We ran DD-PBE0 on HSE06 geometries on a Ni_La center in hexagonal lanthanum oxide (charge -2, spin 1/2, about C1 symmetry, nucleus: La with 7 O at 2.33 to 2.98 Å, 3.51 Å from the atom with the most spin, mean of 2 alike) (remark: hardly checked against measurements for such a metal; the isotropic part lacks core polarization) and found that its A_iso(¹³⁹La) is -6.23 MHz and its ¹³⁹La dipolar hyperfine term A_dip (A∥ = A_iso + 2A_dip) is 0.54 MHz.